DFT results

With WC, we obtain for cubic CeAu2Cd (#225) a density of states within about 0.2 eV of the Fermi level of 1.863 states/eV per atom, a mean Fermi velocity of 2.160 10⁵ m/s, a spin polarisation near the Fermi level of 46.30 % and a largest spin moment on one atom of 0.478 μB.